* ScSi in Cmcm, migration of a lattice Sc atom into a neighboring V_Sc site, jump vector (0, 0.28, -0.5) in fractional coordinates, jump length 3.31 Å: RPBE + a wind-force scattering model (remark: the same calculation in r2SCAN missed its lab check; its sign is often wrong in transition metals) electron-wind coefficient K, the wind's effective charge times the resistivity (negative if pushed along the electron flow) (current along the jump) -128 μΩ cm